DFT results

Calculations on ZrSn$_{2}$O$_{6}$ (space group No. 65) with DFT (r2SCAN) yield a volumetric mass density of 6.33 g/cm^3, an energy above the convex hull of competing phases of 27 meV per atom and a cohesive energy per atom of 5.72 eV/atom. Experiment gives Ga (orthorhombic, Cmce) a density of 5.903 g/cm³ (298 K). With DFT (PBEsol), we obtain for Ga (space group Pnnm) a volumetric mass density of 6.10 g/cm^3, an energy above the convex hull of competing phases of 58 meV per atom and a D(E$_{F}$) of 0.34 per eV per atom. Calculations on MgBe$_{2}$B$_{2}$ (space group No. 164) with r2SCAN+rVV10 yield a volumetric mass density of 2.02 g/cm^3, an energy above the convex hull of competing phases of 600 meV per atom, a cohesive energy per atom of 3.95 eV/atom and a D(E$_{F}$) of 0.31 per eV per atom. Calculations on MgAl$_{2}$SiP$_{4}$ (space group No. 82) with DFT (r2SCAN) yield a volumetric mass density of 2.32 g/cm^3, an energy above the convex hull of competing phases of 37 meV per atom and a cohesive energy per atom of 4.00 eV/atom. Calculations on Zn$_{2}$SnGeP$_{4}$ (space group No. 82) with DFT (r2SCAN) yield a volumetric mass density of 4.36 g/cm^3, an energy above the convex hull of competing phases of 7 meV per atom and a cohesive energy per atom of 3.23 eV/atom. Calculations on LaSn$_{3}$ (space group No. 63) with DFT (r2SCAN) yield a volumetric mass density of 6.95 g/cm^3, an energy above the convex hull of competing phases of -3 meV per atom, a cohesive energy per atom of 3.99 eV/atom and a D(E$_{F}$) of 0.36 per eV per atom. With DFT (r2SCAN), we obtain for Mg$_{3}$Al$_{13}$O$_{2}$ (space group No. 164) a volumetric mass density of 2.82 g/cm^3, an energy above the convex hull of competing phases of 40 meV per atom, a cohesive energy per atom of 3.82 eV/atom and a D(E$_{F}$) of 0.27 per eV per atom. With DFT (r2SCAN), we obtain for MgAgSb (space group No. 120) a volumetric mass density of 6.27 g/cm^3, an energy above the convex hull of competing phases of 23 meV per atom and a cohesive energy per atom of 2.64 eV/atom. With r2SCAN+rVV10, we obtain for Pb7Bi4Te13 (space group P-1) a volumetric mass density of 7.67 g/cm^3, an energy above the convex hull of competing phases of 29 meV per atom and a cohesive energy per atom of 3.06 eV/atom. With r2SCAN+rVV10, we obtain for Rb$_{3}$Li$_{4}$Mg$_{4}$H$_{5}$F$_{10}$ (space group No. 38) a volumetric mass density of 3.22 g/cm^3, an energy above the convex hull of competing phases of 39 meV per atom and a cohesive energy per atom of 3.85 eV/atom. Calculations on TaNb$_{2}$Re (space group No. 225) with DFT (r2SCAN) yield a volumetric mass density of 13.56 g/cm^3, an energy above the convex hull of competing phases of 79 meV per atom, a cohesive energy per atom of 7.29 eV/atom and a D(E$_{F}$) of 0.74 per eV per atom. Calculations on LiPtRhO$_{4}$ (space group No. 74) with DFT (r2SCAN) yield a volumetric mass density of 7.72 g/cm^3, an energy above the convex hull of competing phases of -3 meV per atom and a cohesive energy per atom of 4.58 eV/atom.